First-principles data

| crystal | space group | case | functional | remark | result | expt. |
|---|---|---|---|---|---|---|
| ordered Zr0.5Ti0.5O2 | Pc | (010) slab, 5.0 Å film | DFT-LDA | doubtful: it includes the strain energy of another functional's geometry | surface energy σ 1.15 J m-2 | - |
| MoSeTe | P-3m1 | S substituting for Se, 1 in 8 | PBE+D3(BJ) | - | energy of substitution -0.39 eV | - |
| Cu | Fm-3m | (110) surface, 6.3 Å film | EAM (force field) | - | surface energy σ 1.48 J m-2 | Cu (Fm-3m): mean surface energy 1.7 J/m² (approximate, solid-vapour) |
| La2Ti2O7 | Cmc2_1 | - | PBE0 | - | computed largest gap near EF 5.370 eV; computed energy of the lowest unoccupied state relative to the highest occupied state 5.370 eV | La2Ti2O7 (monoclinic perovskite, P21): band gap 3.8 eV |
| Zr3Si3N8 | R3 | neutral Zr vacancy, 28-atom cell, from the pure elements | RPBE | doubtful: it includes the strain energy of another functional's geometry | E_form 10.08 eV | - |
| Pb3ZrTi2O9 | Pmm2 | neutral Ti vacancy, 30-atom cell | GGA-PBE | - | mean outward displacement of first-shell atoms from the defect site 0.341 Å; maximum host-atom displacement 1.124 Å | - |
| zinc-blende CdS | - | (110) slab, 8.3 Å film | GGA-PBEsol | - | ionisation energy 5.99 eV | CdS (phase not stated): ionisation energy 6.7 eV (single crystal, (110) face, 1x1 surface) |
| ordered HfS0.5Se1.5 | Pm | 2D sheet, 3 layers | rev-vdW-DF2 | doubtful | ionisation energy 5.80 eV | - |
| GeTiO4 | Cmmm | (100) slab, 9.7 Å film | DFT-LDA | doubtful: it includes the strain energy of another functional's geometry | surface energy σ 0.94 J m-2 | - |
| ordered CdS0.8Te0.2 | R3m | - | GGA-PBEsol | - | length of lattice vector a 4.210 Å; length of lattice vector c 51.80 Å; density ρ 5.123 g/cm^3; ⟨dNN⟩ 2.549 Å; minimum distance between any two atoms 2.504 Å | - |
| γ-LiAlO2 | - | sodium atom occupying a lithium lattice site (Na_Li), 1 in 8 | r2SCAN+D3(BJ) | doubtful: it includes the strain energy of another functional's geometry | energy of substitution 0.94 eV | - |
| Sn2CGe | P3m1 | - | SevenNet-l3i5 (machine-learned potential) | - | average volume per atom 22.8 Å³/atom | - |
| Hf2CSn MAX phase | - | - | r²SCAN | - | density of states within about 0.4 eV of the Fermi energy 0.326 states/eV per atom | - |
| w-BN | P63mc | O substituting for N, 1 in 18 | DFT-LDA | - | computed largest gap near EF 4.821 eV; computed energy of the lowest unoccupied state relative to the highest occupied state 0.000 eV | undoped BN (h-BN, P63/mmc): band gap 6.1 eV |
| TiCoSi | Pnma | (001) slab, 10.3 Å film | PET-OMat-S (machine-learned potential) | - | surface energy σ 2.51 J m-2 | - |
| Cu2ZnSnSe4 | I-42m | In substituting for Sn, 1 in 4 | optB88-vdW | doubtful: it includes the strain energy of another functional's geometry | energy of substitution -0.46 eV | - |